According to PET-OMAD-S (machine-learned potential), Ta replacing Hf in WZr3HfC5 (space group R3m, No. 160) (1 in every 4 substituted) (remark: doubtful: the cells may differ in a second way, such as a distortion that only some of them made, so their differences needn't come from the stated change) has a substitution energy of 0.5 eV.